Relaxed structures from a DFT study of the recoil ejection of F from the surface of initially bare Mo(100), then modified (added F: 15.2 per nm²)

They can include metastable forms, forms that only their symmetry keeps from distorting, and reference structures, such as a clean host or a free molecule. Many lattices were held, and may come from another functional. Learned potentials proposed many of the starting structures, and made any amorphous part.

A slab (12 F and 56 Mo atoms), relaxed in r2SCAN with the first 16 atoms held:
68
Lattice="8.8926 0 0 0 8.8926 0 0 0 24.8" pbc="T T F"
Mo 2.223 0 2
Mo 6.67 0 2
Mo 0 2.223 2
Mo 4.446 2.223 2
Mo 2.223 4.446 2
Mo 6.67 4.446 2
Mo 0 6.67 2
Mo 4.446 6.67 2
Mo 0 0 3.572
Mo 4.446 0 3.572
Mo 2.223 2.223 3.572
Mo 6.67 2.223 3.572
Mo 0 4.446 3.572
Mo 4.446 4.446 3.572
Mo 2.223 6.67 3.572
Mo 6.67 6.67 3.572
Mo 6.67 0.001 5.13
Mo -0.001 2.222 5.13
Mo 4.447 2.224 5.13
Mo 2.224 4.447 5.13
Mo 6.669 4.445 5.13
Mo 0.001 6.67 5.13
Mo 4.445 6.669 5.13
Mo 2.222 8.892 5.13
Mo 0 0 6.701
Mo 4.446 0 6.708
Mo 2.223 2.223 6.708
Mo 6.67 2.223 6.701
Mo 0 4.446 6.708
Mo 4.446 4.446 6.701
Mo 2.223 6.669 6.701
Mo 6.669 6.67 6.709
Mo 2.227 0.003 8.272
Mo 0.003 2.226 8.272
Mo 4.444 2.22 8.272
Mo 2.22 4.443 8.272
Mo 6.673 4.449 8.272
Mo 4.449 6.672 8.272
Mo 8.89 6.666 8.272
Mo 6.667 8.889 8.272
Mo 0.001 0 9.803
Mo 4.446 0 9.82
Mo 2.223 2.223 9.819
Mo 6.671 2.223 9.803
Mo 0 4.446 9.819
Mo 4.447 4.446 9.803
Mo 2.223 6.669 9.803
Mo 6.67 6.669 9.82
Mo 6.738 0.067 11.411
Mo 8.827 2.155 11.411
Mo 4.515 2.289 11.41
Mo 6.603 4.38 11.411
Mo 2.291 4.512 11.411
Mo 4.379 6.601 11.411
Mo 0.066 6.736 11.411
Mo 2.157 8.824 11.41
F 3.337 1.109 12.656
F 1.113 3.333 12.657
F 7.78 5.559 12.658
F 5.557 7.782 12.656
F 0.873 0.871 12.759
F 5.8 1.352 12.76
F 7.544 3.096 12.759
F 3.575 3.573 12.759
F 5.318 5.318 12.76
F 1.35 5.796 12.759
F 3.095 7.539 12.76
F 8.02 8.021 12.76
